Compound; Symmetry; Case; Method; Hydrogen–oxygen bond distance in the defect center [angstrom]; H···O distance from the defect H atom to the nearest acceptor it points toward [angstrom]
θ-Al2O3; C2/m; vacancy of Al next to interstitial H, charge -1, Cs symmetry; PBEsol at r²SCAN's lattice; 0.986; 2.1